DFT results

According to DFT (PBE), a (100)-oriented ordered Hf0.5Ti0.5GaAs surface (space group C2) (4.4 Å thick film) has an electron work function of 4.21 eV.

According to DFT (PBEsol), a (010)-oriented TiPdSi2 surface (space group Pmn21) (11.8 Å thick film) (remark: doubtful: it includes the strain energy of another functional's geometry) has a surface energy per unit area of 1.07 J/m².

At the DFT (PBE) level, Al3InO6 (space group R3) shows a calculated width of the largest electronic gap close to EF of 3.523 eV and a calculated energy gap between occupied and unoccupied states of 3.523 eV.

According to rev-vdW-DF2, a neutral Mo antisite on the Te site (next to 3 W) in ordered W0.5Mo0.5Se1.5Te0.5 (space group P3m1) (supercell of 36 atoms) has a mean outward displacement of first-shell atoms from the defect site of -0.175 angstrom and a greatest distance moved by any host atom of 0.189 angstrom.

At the r2SCAN meta-GGA level, GeSi5 (space group Imm2) shows a formation energy of 0.01 eV atom⁻¹.

According to DFT (PBE), the (100) surface of T′-Nd2CuO4 (space group I4/mmm) (3.9 Å film) has a calculated bandgap energy of 0.00 eV.

At the HSE06 hybrid DFT level, a (11-20) thin film of niobium mononitride (thickness: approx. 7 Å) shows a calculated bandgap energy of 0.00 eV.

At the r2SCAN meta-GGA level, a (001)-oriented thorium dodecaboride surface (space group Fm-3m) (11.3 Å thick film) shows an electron work function of 4.96 eV.

According to DFT (PBEsol), In4Al3GaSb8 (space group I-4m2) has an excess enthalpy over a mechanical mixture of P-4m2 InAlSb2 and P-4m2 InGaSb2 of 0.707 meV/atom.

As measured, CoSi2 (Fm-3m) has a work function of 4.4 eV (approximate mid-value of reported values). At the AM05 level, the (111) surface of fluorite-type CoSi2 (space group Fm-3m) (9.2 Å film) shows an electron work function of 5.16 eV.

According to vdW-DF-cx, a (11-20)-oriented nickel trialuminide surface (space group R-3m) (5.6 Å thick film) has an electron work function of 4.12 eV.

According to SevenNet-l3i5 (machine-learned potential), a neutral In antisite on the Au site in LiAuCuIn (space group F-43m) (pure-element reservoirs, 32-atom supercell) has a formation energy E_f of 0.59 eV.

According to r2SCAN meta-GGA, a Pb atom occupying an Al lattice site in LuAl3 (space group P63/mmc) (sublattice concentration 1/18) has an electronic density of states near the Fermi level (within about 0.4 eV) of 0.306 states/eV per atom.

At the r2SCAN meta-GGA level, CsRbAgSbCl6 (space group F-43m) shows a directionally averaged hole effective mass (harmonic mean) of 0.395 m_0 and a frequency of the highest optical mode at Γ in the computed cell of 275.4 1/cm.

According to PET-OMAD-S (machine-learned potential), a (11-20)-oriented Cs2GeCS surface (space group P-6m2) (3.6 Å thick film) has a surface energy per unit area of 0.08 J/m².

According to DFT (PBEsol), a (11-20)-oriented ordered Cd0.2Hg0.8Te surface (space group R3m) (9.2 Å thick film) has a surface energy per unit area of 0.19 J/m².

At the PET-OMAD-S (machine-learned potential) level, ordered Mg0.25Cd0.75S0.5Te0.5 (space group R3m) shows a Hill-averaged shear modulus GH of 14.48 GPa, a Young's modulus (Voigt–Reuss–Hill average) of 39.38 GPa, a single-crystal elastic constant C11 of 69.62 GPa, a single-crystal elastic constant C12 of 36.41 GPa, a single-crystal elastic constant C13 of 32.97 GPa and a single-crystal elastic constant C33 of 77.15 GPa.

At the DFT (PBE) level, a (11-20)-oriented Hf2Zr2CN3 surface (space group R3m) (6.4 Å thick film) shows a calculated bandgap energy of 0.00 eV.

According to DFT-LDA, Sb substituting for Te in Sn3Se2Te (space group P-3m1) (1 in 4) has an energy of substitution of 0.69 eV.

At the r²SCAN+D3(BJ) level, the (100) surface of Be2Cd3S4Te (space group I-4m2) (7.7 Å film) shows a valence band maximum below the vacuum level of 4.55 eV.

According to MACE-MPA-0 (machine-learned potential), BaPbSn2O6 (space group Fm-3m) (remark: doubtful: the cell and its end members may not have kept one structure) has an excess enthalpy over a mechanical mixture of Pm-3m BaSnO3 and Pm-3m PbSnO3 of -7.395 meV/atom.

At the WC level, a N atom occupying a C lattice site in 3C-silicon carbide (space group F-43m) (sublattice concentration 1/27) (remark: doubtful: it includes the strain energy of another functional's geometry) shows an energy of substitution of -0.91 eV.

At the PW91 level, the (10-10) surface of RuNi (space group R-3m) (5.3 Å film) shows an electron work function of 4.54 eV.

At the optB88-vdW level, a Mg atom occupying a Zn lattice site (next to 5 Pt and 1 Zn) in Pt3Zn3Ge2 (space group Pm) (doped with 8.33% magnesium) shows an electronic density of states near the Fermi level (within about 0.4 eV) of 0.319 states/eV per atom.

According to PET-MAD-S 1.6 (machine-learned potential), ordered Ga0.5Al0.5Sb (space group Cm) has a formation energy of -0.25 eV atom⁻¹.

According to PET-MAD-S 1.6 (machine-learned potential), Mg6SeSTe4 (space group C2/m) has a V/N of 23.9 Å³/atom.

At the r2SCAN meta-GGA level, a (11-20)-oriented Al3BiAsSb surface (space group P3m1) (4.3 Å thick film) shows an EA of 3.56 eV.

At the PBE+D3(BJ) level, a Bi atom occupying a Ge lattice site in BeGeS3 (space group R3m) (sublattice concentration 1/7) shows an a of 3.456 angstrom, a lattice constant c of 27.58 angstrom, an avg. dopant–NN distance (6 neighbors) of 2.665 angstrom and a relative change in mean atomic volume of 2.341 %.

According to DFT (PBEsol), a (010)-oriented Fe2Co surface (space group Fmmm) (6.0 Å thick film) has an electronic density of states near the Fermi level (within about 0.2 eV) of 0.877 states/eV per atom, an electron spin polarization in an energy window around EF of -50.70 % and a largest atomic spin magnetic moment of 2.655 μB.

At the HSE06 hybrid DFT level, BaBiO2Br (space group I4mm) shows a calculated lowest direct bandgap of 3.544 eV.

At the PBE0@PBE level, a (110)-oriented Na2PtH6 surface (space group Fm-3m) (10.2 Å thick film) shows a calculated lowest direct bandgap of 5.422 eV.

At the DFT-LDA level, CsLaSi4 (space group C2221) shows an electronic density of states near the Fermi level (within about 0.4 eV) of 0.339 states/eV per atom.